DFT results

With r2SCAN + spin-orbit coupling + Boltzmann transport with a constant mean free path, we obtain for LiPt2 (space group #227) (r2SCAN structure) (remark: the same calculation in r2SCAN missed its lab check) a Hall carrier concentration n_H at 295 K (from the magnitude of the mean R_H) of 3.73 ×10²² cm⁻³ and a Hall mobility per nm of mean free path at 295 K of 1.26 cm²/Vs.

Calculations on polar orthorhombic Hf0.5Zr0.5O2 (space group Pca2_1) with 12.5% of the cations replaced by Ga and 12.5% by Nb (stress-free, one quasi-random Hf12Zr12Ga4Nb4O64 cell) with DFT-r2SCAN (remark: not checked against measurements; the polar phase is strongly distorted) yield a ⟨ε_∞⟩ of 4.92.

With scalar-relativistic r2SCAN, we obtain for the He + Xe system (two neutral atoms in free space) (lowest electronic state found) an energy spacing of the two most stable electronic configurations identified at an interatomic distance of 0.1 Å of 0.35 eV, an energy spacing of the two most stable electronic configurations identified at an interatomic distance of 0.125 Å of 0.42 eV, an energy spacing of the two most stable electronic configurations identified at an interatomic distance of 0.2 Å of 0.69 eV, an energy spacing of the two most stable electronic configurations identified at an interatomic distance of 0.4 Å of 0.25 eV and an energy spacing of the two most stable electronic configurations identified at an interatomic distance of 0.5 Å of 0.54 eV.

Calculations on a single Mo atom on unsupported pristine single-layer graphene at 2% equibiaxial tensile strain with RPBE on r2SCAN+rVV10 geometries (remark: not checked against measurements; assumes that the spin changes freely) yield an activation energy for penetration of the sheet from the site where it lands of 6.13 eV.

With ωB97M-V/C-PCM//B3LYP-D4, we obtain for the oxidative attack of the aqueous HO2⁻ ion on the Ge–Si bond of Ge(OSiH3)3-SiH3 (a model cluster for SiGe covered by its native oxide) (3 further explicit waters, etchant at 1 mol/L, multistep oxidation) (remark: this method missed its lab check; another path, with a much lower barrier, may be taken instead; ωB97M-V's barriers for Ge and SiGe are far above those from measured etch rates) a largest free energy barrier at 25 °C measured from the reactants or any preceding minimum of 54.1 kJ/mol and a per-bond log10 TST rate (rate in s⁻¹) for 1 M etchant at T = 25 °C of 3.3.

With DFT-r2SCAN, we obtain for an In atom (bonded to 6 O at 2.15 to 2.32 Å) in amorphous mixed oxide of indium, gallium and zinc in the atomic proportions 10:1:1 (defect-free, quenched sample 1) (remark: such values missed their lab check, which had only other elements; a learned potential made the glass; the sign means little, as η is near 1) a nuclear quadrupole interaction constant C_Q(¹¹⁵In) of 139 MHz and an electric-field-gradient (EFG) asymmetry η of 0.98.

Calculations on PhSH adsorbed on α-cristobalite SiO2(101) with 4.9 single silanols per nm² (coverage 0.61 per nm², intact) with r2SCAN+rVV10 yield a net QTAIM charge of the adsorbate of 0.06 e and a VL shift upon adsorption of -0.13 eV.

With HSE06 on r2SCAN geometries, we obtain for a Ga atom (bonded to 4 O; 2.65 Å from the defect) at interstitial H (charge +1; as a hydroxyl; nearest metals Zn at 2.4 Å, Zn at 2.4 Å, Ga at 2.7 Å, In at 2.9 Å and Zn at 3.4 Å) in low-density non-crystalline InGaZnO4 (mass density 4.75 g/cm³) (remark: such values missed their lab check; a learned potential made the glass) a C_Q (e²qQ/h) of ⁷¹Ga of 21.8 MHz.

With B2GP-PLYP-D3(BJ)//ωB97X-D3(BJ), we obtain for the gas-phase dissociation TiCl4(NMe3) → TiCl4 + NMe3 (remark: not checked against measurements) a dissociation energy at 0 K of 0.80 eV.

Calculations on an In atom (bonded to 6 O; 3.74 Å from the defect) at an O vacancy holding one H (charge -1; as H on metal; the missing O was bonded to 2 In, 1 Ga and 1 Zn; nearest metals Ga at 2.1 Å, In at 2.1 Å, Zn at 2.4 Å, In at 2.5 Å and In at 3.6 Å) in amorphous mixed oxide of indium, gallium and zinc in the atomic proportions 3:2:1 with DFT-r2SCAN (remark: such values missed their lab check, which had only other elements; a learned potential made the glass; metals trap two of the electrons, and in HSE06 such forms are almost never as stable as charge +1; includes a lasting rearrangement of the glass) yield a nuclear quadrupole interaction constant C_Q(¹¹⁵In) of 140 MHz and an electric-field-gradient (EFG) asymmetry η of 0.85.

With PBEsol ΔSCF on HSE06 geometries, we obtain for an Al atom (bonded to 3 O at 1.78 to 1.83 Å and 1 Hf at 3.04 Å; 1.6 Å from the defect's centre; 0.2 Å into the amorphous HfO2 from the interface) at an O vacancy (charge 0; 1.7 Å into the amorphous HfO2 from the interface) in a stack of amorphous HfO2 on an amorphous Al2O3 substrate (remark: atoms' shifts narrowly missed their lab check; one small model of the interface; the frozen core made Al's shifts 12% off in test molecules) a change in the same atom's Al 2p binding energy on introducing the defect of -1.19 eV, a ΔE_B^initial(Al 2p) vs. the same atom without the defect of -0.57 eV and a core-hole screening contribution to the Al 2p shift with respect to the same atom in the absence of the defect of -0.62 eV.

Calculations on the reaction N-H* + MoCl5 → N-MoCl4* + HCl at a full inhibitor layer of benzotriazole (bound by benzotriazole + NH2* → C6H4N3* + NH3; 3.4 per nm²) on amorphous Si3N4 with 4.3 NH2 and 4.3 NH per nm² (1.16 nm² cell, gas at 10 Pa) with transition-state theory on rev-vdW-DF2//r2SCAN+rVV10 (remark: not checked against measurements; a higher saddle may lie on the way; an unconfirmed saddle; its edge-sharing tetrahedra may be unusually reactive; one patch of a glass that a learned potential made; other bonds change too; the by-product is still bonded; the slab has a lower form; with estimated vibrations) yield a log10(r_net / s⁻¹) per site at 250 °C, competing reactions neglected of -21.5, a log10(r_net / s⁻¹) per site at 400 °C, competing reactions neglected of -17.1 and a log10(r_net / s⁻¹) per site at 550 °C, competing reactions neglected of -14.4.

With HSE06 on r2SCAN+rVV10 geometries, we obtain for anatase-type TiO2 with Ti-site co-doping by 1 Ca and 2 Ta per 8 formula units (lowest arrangement found, stress-free) (remark: the same calculation in r2SCAN+rVV10 missed its lab check; these methods wrongly put other TiO2 phases below rutile) a relative phase energy E − E(rutile) of -99.6 meV per formula unit.

Calculations on P_Si substitutional defect at the coincidence-site interface of tetragonal-phase WSi2(110) and Ti-terminated TiN(111) (substituting on the most compressed Si site, one solute atom per 0.71 nm², matched at 4:9 surface cells, rotated by 0.2°, TiN strained by 1.2% and 0.4%) with DFT-r2SCAN (remark: not checked against measurements; an idealized interface, with no sites tried inside the TiN) yield an impurity segregation energy with respect to a substitutional lattice site in bulk WSi2 (negative if bound) of -0.74 eV.

With binary-encounter-Bethe (BEB) theory on Hartree-Fock orbitals with an ωB97M-V threshold, we obtain for gaseous GeH2(OH) (name: dihydrido(hydroxo)germanium) (remark: not checked against measurements) an electron-impact total ionization cross section (TICS) at 70 eV of 5.87 Å², an electron-impact total ionization cross section (TICS) at 100 eV of 5.66 Å², an electron-impact total ionization cross section (TICS) at 200 eV of 4.45 Å², an electron-impact total ionization cross section (TICS) at 500 eV of 2.59 Å² and an electron-impact total ionization cross section (TICS) at 1000 eV of 1.57 Å².

Calculations on TaRuP (space group Pnma) (r2SCAN structure, axes b < a < c) with DFT-r2SCAN yield an average carrier speed at the Fermi level of 3.51 ×10⁵ m/s.